Calculated properties

RPBE//rev-vdW-DF2 run on H2O2* → 2 OH* on CO-precovered Mo(110) (12.5 CO/nm²), 1.12 nm² cell (remark: any barrier to entering the layer is left out; no saddle was found on the path) finished: energy of the highest point on the proposed path relative to the gas-phase reactant = 1.01 eV
rev-vdW-DF2 run on decomposition of SiHI3* into SiI3* and H* over Ni/Si-terminated NiSi(010) (lattice constants ordered b < a < c) (remark: this method missed its lab check; no saddle was found on the path; a reactant or product has no intact minimum) finished: energy of the highest point on the proposed path relative to the gas-phase reactant = -2.16 eV